Computed values

Task: estimate the DFT-r2SCAN result for a random alloy of Au0.5Fe0.5 [Im-3m] (remark: The cell didn't keep the structure that is given, since it was strained by 21%, so its values are those of a distorted form).
Answer: site-averaged size of the atomic-sphere spin moment on gold 0.06 μB and site-averaged size of the atomic-sphere spin moment on iron 3.10 μB

Q: What does DFT-r2SCAN give for a random substitutional alloy of ZnxPt1−xO (x = 0.875) [P63mc] (remark: The cell didn't keep the structure that is given, since its atoms moved up to 1.1 Å from their sites, so its values are those of a distorted form)?
A: The site-averaged size of the atomic-sphere spin moment on platinum is 0.19 μB.

Q: What does r2SCAN+U give for a random alloy of Sr2Cr0.25Al0.75TaO6 [Fm-3m]?
A: The site-averaged size of the atomic-sphere spin moment on chromium is 2.36 μB.

Task: estimate the DFT-r2SCAN result for a random substitutional alloy of (GdxLa1−x)2Sn2O7 (x = 0.875) [Fd-3m].
Answer: site-averaged size of the atomic-sphere spin moment on gadolinium 6.85 μB